DFT-r2SCAN predicts that the (001) surface of Co5Pt6Ni in Immm (5.6 Å film) has a net magnetic moment μ of 1.20 Bohr magnetons per atom.
DFT-HSE06 predicts that ZnSn4(010) in Ccce (11.8 Å thick film) (remark: doubtful: it includes the strain energy of another functional's geometry) has a surface formation energy of 0.44 J/m^2.
GAM gives an Au-for-Co substitution (Au_Co) in Na2CoSe2 in Ibam (site fraction 1/6) (remark: not the ground state) a density of states N(E) averaged over approximately EF ± 0.4 eV of 0.522 states/eV per atom, a spin polarisation of the electronic states near the Fermi level of -78.78 %, a net spin magnetisation per cell of 16 Bohr magnetons and a largest atomic spin magnetic moment of 2.228 Bohr magnetons.
sX-LDA predicts that FrAuSe(100) in Cmcm (3.6 Å thick film) (remark: doubtful: it includes the strain energy of another functional's geometry) has a surface formation energy of 0.21 J/m^2.
TM gives neutral C at an interstitial site (C_i) in Hf2Pd9Bi in P4/mmm (calculated in a cell of 24 atoms) a density of states N(E) averaged over approximately EF ± 0.4 eV of 0.421 states/eV per atom.
DFT-HSE06 predicts that Ca2In2Bi3(001) in C2/m (10.5 Å thick film) has a density of states N(E) averaged over approximately EF ± 0.2 eV of 0.345 states/eV per atom.
vdW-DF2 predicts that a Ta-for-Nb substitution (Ta_Nb) in Nb3Mo4 in R-3 (16.7% Ta doping) has a density of states N(E) averaged over approximately EF ± 0.4 eV of 0.632 states/eV per atom.
r2SCAN+SOC predicts that V5WRu4 in P4/mmm (remark: doubtful: it includes the strain energy of another functional's geometry) has a heat of formation of -0.27 eV per atom.
rVV10 gives MnPdP in P4/nmm a density of states N(E) averaged over approximately EF ± 0.4 eV of 0.535 states/eV per atom, a spin polarisation of the electronic states near the Fermi level of -40.59 % and a largest atomic spin magnetic moment of 1.861 Bohr magnetons.
r2SCAN+SOC predicts that Ca10InHg5 in Cm (middle pair) has a density of states N(E) averaged over approximately EF ± 0.4 eV of 0.805 states/eV per atom.
HSE12s gives WTi2VC4 in R3m a density of states N(E) averaged over approximately EF ± 0.2 eV of 0.335 states/eV per atom.
MACE-MPA-0 (machine-learned potential) predicts that an Ag-for-Mg substitution (Ag_Mg) (next to 2 Cu, 2 La and 8 Mg) in Mg4LaCu in P-62m (site fraction 1/24) has a ΔE_sub of -0.23 eV.
DFT-PBEsol predicts that RuSn2(100) in I4/mcm (15.9 Å thick film) has a work function of 4.35 eV.
DFT-HSE06 predicts that YInSe3(010) in P2_1/m (8.3 Å thick film) has an avg. NN distance rNN of 2.640 Å, a z_max − z_min of the slab's atomic positions of 7.083 Å and a minimum nearest-neighbour distance of 2.519 Å.
r2SCAN+D3(BJ)-ATM gives a Ca-for-Mg substitution (Ca_Mg) (site 2 of 2) in Mg2SnSiAs4 in I-4 (site fraction 1/10) a ΔE_sub of -0.56 eV.
DFT-r2SCAN predicts that a thin (110)-oriented layer of Ru3PtGeSi3 (approximately 11 Å thick, with Ga on the outermost Si sites) has a calculated energy band gap of 0.00 eV.